formula; case; functional; remark; log10 of the ratio of the uptake rate on W(110) to that on SnO2 at 150 °C; log10 of the ratio of the uptake rate on W(110) to that on SnO2 at 250 °C; log10 of the ratio of the uptake rate on W(110) to that on SnO2 at 350 °C
bare W(110) versus hydroxylated rutile SnO2(110), with 4.7 terminal OH and 4.7 bridging OH per nm²; initial uptake of tetrakis(dimethylamido)hafnium with no inhibitor, under 10 Pa of precursor; transition-state theory on r²SCAN+rVV10 (no better than guessing on published processes); "this method missed its lab check on sticking probabilities; first steps on ideal surfaces, not a film's selectivity; this approach missed its lab check on selectivity; uptake on SnO2 may be too high; uptake on W(110) may be too high"; 0.0; 0.0; 0.0